compound  space group  system  theory  DOS near E_F (about ±0.2 eV) [states/eV per atom]
MgHf2Ir3  P4/mmm  (101) surface, 12.0 Å film  LDA  0.482